DFT results

## wurtzite GaN in P6$_{3}$mc, substitutional manganese impurity at the gallium site paired with a beryllium interstitial (Mn$_\text{Ga}$–Be$_\text{i}$), charge +2, spin 2, about Cs symmetry, nucleus: Ga with 4 N at 1.94 to 1.98 Å, 3.22 Å from the atom with the most spin
HSE results
remark: the isotropic part lacks core polarization
⁶⁹Ga A-tensor eigenvalue of least magnitude: 16.6 MHz
⁶⁹Ga principal hyperfine coupling constant (second largest in magnitude): 16.6 MHz
principal value of A(⁶⁹Ga) with the greatest magnitude: 19.1 MHz

## monoclinic Ga$_{2}$O$_{3}$, substitutional iron impurity at the gallium site paired with a substitutional zinc impurity at the gallium site (Fe$_\text{Ga}$–Zn$_\text{Ga}$), charge +1, spin 3/2, on the Ga site with 4 O at a mean 1.84 Å and the Ga site with 6 O at a mean 2.00 Å, about C1 symmetry, nucleus: Ga with 6 O at 1.91 to 2.11 Å, 3.09 Å from the atom with the most spin
HSE results
remark: the ground state is unsure; the isotropic part lacks core polarization
⁶⁹Ga A-tensor eigenvalue of least magnitude: 7.23 MHz
⁶⁹Ga principal hyperfine coupling constant (second largest in magnitude): 7.59 MHz
principal value of A(⁶⁹Ga) with the greatest magnitude: 10.6 MHz

## zinc blende GaAs in F$\bar{4}$3m, substitutional silicon impurity at the arsenic site paired with an arsenic vacancy (Si$_\text{As}$–V$_\text{As}$), charge -1, spin 1/2, about C1 symmetry, nucleus: Ga with 3 As at 2.48 to 2.49 Å, with the most spin
HSE results
remark: this charge is never the stable one; the isotropic part lacks core polarization
⁶⁹Ga A-tensor eigenvalue of least magnitude: 2062 MHz
⁶⁹Ga principal hyperfine coupling constant (second largest in magnitude): 2063 MHz
principal value of A(⁶⁹Ga) with the greatest magnitude: 2272 MHz